Simulation summary

According to r²SCAN, SrLa4Ni6In11 (Cmmm) has a phonon-limited resistivity at 300 K along the best direction in r2SCAN, with any correction for spin-orbit coupling of 24.57 μΩ cm. According to r²SCAN+rVV10, Dy5Sb2 (Cmcm) has a volume of 28.1 Å³/atom. At the HSE level, CoTi2O5 (Cmcm) shows a free path beyond which half of the heat is carried at 300 K by the Boltzmann equation in HSE06 of 57.8 nm and a share of the heat-carrying phonons' scattering that is by four-phonon collisions at 300 K by the Boltzmann equation in HSE06 of 8.7 %. According to r²SCAN+rVV10, WSeS (P-3m1) has a lattice thermal conductivity along a at 300 K by the Boltzmann equation in r2SCAN of 81.39 W/(m K), a lattice thermal conductivity along b at 300 K by the Boltzmann equation in r2SCAN of 81.39 W/(m K), a lattice thermal conductivity along c at 300 K by the Boltzmann equation in r2SCAN of 1.63 W/(m K), a free path beyond which half of the heat is carried at 300 K by the Boltzmann equation in r2SCAN of 203.8 nm, a mean lattice thermal conductivity with one isotope of each element at 300 K by the Boltzmann equation in r2SCAN of 58.69 W/(m K) and a share of the heat-carrying phonons' scattering that is by four-phonon collisions at 300 K by the Boltzmann equation in r2SCAN of 2.5 %.